First-principles data

Within transition-state theory on PBE0-D3(BJ), the gas-phase reaction BMe3 + H2O → BMe2(OH) + CH4 (remark: not checked against measurements; the barrier from the reactants' complex may be much higher) is found to have a base-10 logarithm of the per-molecule reaction rate in s⁻¹ at 200 °C and p(co-reactant) = 100 Pa of -6.8, a base-10 logarithm of the per-molecule reaction rate in s⁻¹ at 300 °C and p(co-reactant) = 100 Pa of -5.1 and a base-10 logarithm of the per-molecule reaction rate in s⁻¹ at 400 °C and p(co-reactant) = 100 Pa of -4.0.
Within LAK + Landauer transport, Si_Al substitution at the Σ5 (310)[001] STGB in Cu3Au-type Al3Sc (solute concentration per unit boundary area: 1.89 nm⁻²) (remark: the same calculation in r2SCAN missed its lab check on pure metals' clean boundaries; may not be converged) is found to have an impurity-induced excess boundary resistance (resistance × area) of -0.020 fΩ m², an AR of 1.79 fΩ m², an average reflection probability R of 50.8 % and an area-normalised Landauer conductance, G/A of 0.2838 ×10¹⁵ S/m².
Within PBE0-D3(BJ)/SMD//B3LYP-D4, the aqueous cleavage of the Al-O bond of Al(OH)2(H2O)-OAl(OH)2(H2O) (a cluster model of Al2O3) by H2O2 (keeping its O-O bond) (3 further explicit waters, etchant at 1 mol/L, a path on which the metal first binds the new group) (remark: this method missed its lab check; the metal has fewer neighbors than in many solids, so may react far more easily than its film; the metal may hold too few waters; ωB97M-V's barriers on metals are below measured ones; forms with a further bridge, which can be much lower, were left out) is found to have a Gibbs free energy barrier at 25 °C (largest rise from the reactants or any preceding minimum) of 55.8 kJ mol⁻¹ and a log10 k (Eyring, per bond, k in s⁻¹, 25 °C, 1 M etchant) of 3.0.
Within HSE06-D3//r²SCAN+rVV10, F adatom on Br-terminated Si(100)-(2×1) (one Br per dimer atom) (θ = 0.85 nm⁻²) (remark: not checked against measurements; a bond of the surface opens) is found to have a ΔE_ads (negative means binding) of -3.44 eV and a ΔE_ads relative to ½ F2(g) of -2.66 eV.
Within ωB97X-D3(BJ), gaseous ZnEt(NMe2) (name: (dimethylamido)(ethyl)zinc) is found to have a Zn Hirshfeld charge of 0.50 e, a charge on the ethyl moiety from Hirshfeld population analysis of -0.21 e and a Hirshfeld charge of the dimethylamido group of -0.29 e.
Within r²SCAN ΔSCF on r²SCAN+rVV10 geometries, an O atom (in CHO2; bonded to C; accepting an H bond from O) of reacted HCOOH (split into CHO2 (on Al) and H (on O)) on amorphous Al2O3 with 7.2 OH groups/nm² (θ = 0.90 nm⁻²) (remark: one small patch, and a learned potential made the glass; the surface is metastable, as it has a lower form; other products may be lower) is found to have an O 1s binding energy (referenced to the vacuum level of the adsorbate-free surface, calibrated to one measured line) of 537.60 eV, a ΔBE(O 1s) vs. the substrate peak of 1.57 eV, a ΔBE_initial(O 1s) vs. substrate peak of 0.87 eV and a final-state relaxation term in BE(O 1s) − BE(substrate O 1s) of 0.70 eV.
Within r²SCAN on HSE06 geometries, Ru on the Hf site in monoclinic hafnia (space group P2_1/c, monoclinic) (charge -1, spin 1/2, about C1 symmetry, nucleus: O with 1 Ru at 1.99 Å and 2 Hf at 2.01 to 2.11 Å, 1.99 Å from the atom with the most spin) is found to have a ¹⁷O quadrupole coupling constant of -3.41 MHz and a N↑ − N↓ in the atom's Voronoi cell of 0.035 electrons.
the reaction SiH3Cl* → SiH2Cl* + H* on Si-terminated Mo5Si3(110) was studied in rev-vdW-DF2 (remark: not checked against measurements), where its Δ_rE for separately adsorbed species equals -0.74 eV.
Within DFT (r2SCAN), a V_O centre in the near-interface region of the Al2O3/4H-SiC(0001) system (5.4 Å into the amorphous Al2O3 from interface 1, the Si face, (0001), of 4H-SiC against Al2O3, at a site bonded to 3 Al, Fermi level at the VBM of 4H-SiC, against O2 molecules) (remark: one site in one model; not checked against measurements) is found to have a formation energy (q = +1) of 7.50 eV and a formation energy (q = 0) of 6.97 eV.
Within hybrid DFT (HSE06), Fe on the Ga site in beta-gallium(III) oxide (charge 0, spin 5/2, on the Ga site with 6 O at a mean 2.00 Å, about Cs symmetry, nucleus: O with 2 Ga at 1.83 to 1.95 Å and 1 Fe at 1.96 Å, 1.96 Å from the atom with the most spin, mean of 2 alike) is found to have a ¹⁷O A_iso of -13.3 MHz, an anisotropic ¹⁷O hyperfine coupling constant b (A∥ = a + 2b) of -2.55 MHz, a ¹⁷O quadrupole coupling constant of 4.38 MHz, a η_EFG of 0.69, a N↑ − N↓ in the atom's Voronoi cell of 0.136 electrons and a site-projected net spin of s character (PAW sphere) of 0.008 electrons.
The Frank partial bounding an intrinsic stacking fault in aluminum arsenide (space group F-43m, cubic) (b = 1/3⟨111⟩, ξ = ⟨110⟩, SF plane (111), best core geometry from the search, dipole configuration under periodic boundary conditions, core spacing 17 Å) was studied in HSE06 on r²SCAN geometries (remark: this method missed its lab check), where its energy of the highest occupied state above the bulk valence band maximum, taken over both cores, for a bulk band gap of 2.09 eV equals 0.56 eV and its LUMO energy above the bulk valence-band edge, both cores considered, with a bulk bandgap of 2.09 eV equals 1.89 eV.
An O atom (neighbours Ga at 1.98 Å (which has 4 O), In at 2.10 Å (5 O), Zn at 2.14 Å (4 O), In at 2.18 Å (5 O); 2.45 Å from the defect) at interstitial H (charge -1; as H on metal; nearest metals Zn at 1.7 Å, Ga at 1.8 Å, Zn at 2.7 Å, Ga at 2.9 Å and Zn at 3.0 Å) in amorphous InGaZnO4 was studied in HSE06 ΔSCF on r²SCAN geometries (remark: not checked against measurements; a learned potential made the glass; usually not the lowest form at this charge; without the cell's charged background, about 0.2 eV higher per unit of positive charge), where its XPS chemical shift ΔE_b of the O 1s level relative to its mean in the defect-free film equals -0.12 eV.
gaseous CH3OSi(CH3)2OSi(CH3)2OCH2 was studied in ωB97M-V//ωB97X-D3(BJ) (remark: not checked against measurements), where its adiabatic ionization energy (AIE) including structural rearrangement of the cation equals 5.68 eV.
Within detailed balance with unit sticking on rev-vdW-DF2, HI(ads) on Si-terminated MoSi2(112), tetragonal phase (remark: this method missed its lab check on binding energies; some starts fell apart, so it may be short-lived) is found to have a common logarithm of the desorption rate coefficient k_des in s⁻¹ at 200 °C of 11.5, a common logarithm of the desorption rate coefficient k_des in s⁻¹ at 300 °C of 11.9 and a common logarithm of the desorption rate coefficient k_des in s⁻¹ at 400 °C of 12.2.
O⁺ fragment ion production via e⁻ + LaO(OH) → La(OH) + O⁺ + 2e⁻ in the gas phase was studied in ωB97M-V//ωB97X-D3(BJ) (remark: not checked against measurements), where its thermochemical threshold at 0 K equals 20.90 eV.
Within a collision-limit estimate on PBE0-D3(BJ), the gas-phase reaction [Nb(OEt)5]2 → 2 Nb(OEt)5 (remark: not checked against measurements) is found to have a log10(k∞,max/s⁻¹) at 200 °C of 7.5, a log10(k∞,max/s⁻¹) at 300 °C of 10.0 and a log10(k∞,max/s⁻¹) at 400 °C of 11.7.
a stack of α-In2Se3-type Ga2Se3 (fourfold side up), α-In2Se3-type Ga2Se3 (fourfold side down) and α-In2Se3-type Ga2Se3 (fourfold side up) (bottom to top) in AcBbA BcCaB CbAaC stacking (sites lettered from the bottom, anions in capitals) was studied in rev-vdW-DF2 (remark: not checked against measurements), where its valence band edge E_v relative to the vacuum above the top surface equals -5.009 eV and its conduction-band minimum (CBM) measured from the upper-surface vacuum level equals -4.409 eV.
the gas-phase dissociation MoCp2Br⁻ → MoCp2 + Br⁻ was studied in ωB97M-V//ωB97X-D3(BJ) (remark: not checked against measurements), where its dissociation energy D_0 equals 0.76 eV.
Within PBEsol (partly with r²SCAN force constants) + T-matrix and Boltzmann transport, Sr on In's site in bixbyite In2O3 (space group Ia-3) (S6-symmetric In site, charge -1, no free-carrier scattering, 1e20 defects/cm³) (remark: the same calculation in r2SCAN missed its lab check on dopants that give free carriers) is found to have a lattice thermal conductivity κ_L at 300 K in the mass-only approximation for defect scattering of 12.7 W/m-K.
the reaction GaFI2(g) + e⁻ → GaI2⁺(g) + F(g) + 2e⁻ was studied in PBE0-D3(BJ)//ωB97X-D3(BJ) (remark: not checked against measurements), where its thermochemical threshold at 0 K equals 12.29 eV.
Within LAK on r²SCAN geometries, an O atom (neighbours Ga at 1.90 Å (which has 4 O), Ga at 1.90 Å (4 O), Ga at 1.95 Å (3 O); 2.99 Å from the defect) at an O vacancy (charge +1; the missing O was bonded to 2 Ga and 1 Zn; nearest metals Ga at 1.5 Å, Zn at 2.3 Å, Ga at 2.4 Å, Ga at 3.0 Å and Ga at 3.1 Å) in amorphous Ga-Zn oxide (Ga:Zn = 2:1) (remark: not checked against measurements; a learned potential made the glass; this form is never the stable one in HSE06) is found to have a one-third of the trace of the ¹⁷O hyperfine tensor of -78.1 MHz, a ¹⁷O hyperfine coupling A_xx (smallest-magnitude principal value) of -68.2 MHz, a ¹⁷O hyperfine coupling A_yy (intermediate-magnitude principal value) of -68.3 MHz and a largest-magnitude ¹⁷O A-tensor principal component of -97.9 MHz.
Within RPBE on rescaled r²SCAN geometries, a free-standing 1.65 nm diameter [111] nanowire of W (space group Im-3m) (37 atoms per repeat) (remark: not checked against measurements) is found to have an energy ΔE above the bulk crystalline phase (T = 0 K) of 0.795 eV per atom and a (E − E_bulk)/A at 0 K (A the nominal surface area) of 3.25 J/m^2.
Within hybrid DFT (HSE06), tetragonal (P42/nmc) HfO2 with Sr on 6.25% of the cation sites and compensating vacancies on 3.12% of the O sites (stress-free, one quasi-random Hf30Sr2O62 cell) (remark: not checked against measurements; the tetragonal cell is distorted, and is tetragonal only on average) is found to have an orientationally averaged ε_∞ of 4.33.
polar orthorhombic (Pca21) Hf0.5Zr0.5O2 ((011) film, -2% biaxial strain, Hf16Zr16O64 SQS cell, single domain, axis 1 = long axis, axis 3 ∥ P (fluorite reference)) was studied in DFT (r2SCAN) (remark: not checked against measurements), where its elastic stiffness C44 equals 91 GPa, its elastic stiffness C55 equals 99 GPa and its elastic stiffness C66 equals 141 GPa.
Within DFT-PBEsol, the band of the rock of NH2 bonded to Si (the higher in wavenumber of 2 such; 4 modes per cell) at the reacting site after the step N-H* + MoCl5 → N-MoCl4* + HCl on β-Si3N4(0001) (NH2: 6.0 nm⁻², NH: 6.0 nm⁻²) (1.5 nm² surface cell) (remark: not checked against measurements; the product may have lower forms) is found to have an absolute IR intensity A per cell (E-field perpendicular to the surface) of 24 km/mol.
a proton bound to O at the 180° domain wall on (010) in polar orthorhombic (Pca21) ZrO2 (with the tetragonal pattern kept and the polar layers in register, charge +1, defect at (0.25, 0.25, 0.25) of the non-polar parent's cell, 4-fold O site, one defect per 54 Å² of wall, wall moving with oxygen staying in its cation tetrahedron) was studied in LDA on r²SCAN+rVV10 geometries (remark: not checked against measurements; the proton changes its anion as the wall passes; a lower form on the path isn't counted; a well on the path isn't counted; uncorrected for its images' field, which can attract the wall; the defect changes its form as the wall passes), where its E_a for the wall step through the defect, easier direction equals 0.657 eV and its domain-wall step barrier through the defect, harder direction equals 0.662 eV.
polar orthorhombic (Pca21) ZrO2 ((001) film, -3% biaxial strain, single domain, axis 1 = long axis, axis 3 ∥ P (fluorite reference)) was studied in r²SCAN+rVV10 (remark: not checked against measurements; functionals disagree widely), where its effective piezoelectric coefficient d33,f of a clamped film along the film normal equals -1.43 pm/V.
Within harmonic transition-state theory on RPBE//rev-vdW-DF2, the reaction MoCp(CO)2(NO)* → Mo(CO)2(NO)* + (Cp)* on Mo(321) precovered with 1.8 (Cp) per nm² (supercell area of 1.67 nm²) (remark: the barrier may be far too high, as the path may not begin at the reactant's lowest pose; may be too fast, as any rise to the separated fragments isn't counted) is found to have a decadic logarithm of the reactive sticking coefficient at 300 °C in the absence of blocking by the layer of -6.2.
Within r²SCAN+rVV10, Ce-doped polar orthorhombic ZrO2 (Pca2₁) with Ce on 25% of cation sites (zero external stress, one Zr24Ce8O64 SQS supercell, one domain, index 1 for the long axis and 3 for the polar axis, pointing along P relative to fluorite) (remark: not checked against measurements; the polar phase is strongly distorted) is found to have a piezoelectric charge coefficient (d31) of 3.4 pm/V, a piezoelectric charge coefficient (d32) of -2.5 pm/V, a piezoelectric charge coefficient (d15) of 0.8 pm/V and a piezoelectric charge coefficient (d24) of 12.7 pm/V.
Within ωB97M(2)//PBE0-D3(BJ), the gas-phase reaction AsH2(tBu) + HF → AsH2F + isobutane is found to have a reaction enthalpy at 298 K of -14.5 kJ mol⁻¹.
Te on the Si site in FeSi-type ruthenium monosilicide was studied in DD-RSH-CAM (remark: an unsure finite-size correction; spin-orbit coupling matters here, and is left out; a less sure level; a level near a band edge may be too shallow; a charge may not be stable; this method missed its lab check), where its double donor level (+2/+1) above E_v equals 0.18 eV, its double donor level (+2/+1) below E_c equals 0.29 eV, its donor level (+1/0) above E_v equals 0.33 eV and its donor level (+1/0) below E_c equals 0.14 eV.
Within r²SCAN-D4//ωB97X-D3(BJ), the gas-phase dissociation ZrCl(OMe)2 → Zr(OMe)2 + Cl (remark: not checked against measurements; a ground state's spin is unsure) is found to have a bond dissociation energy D_0 of 5.53 eV.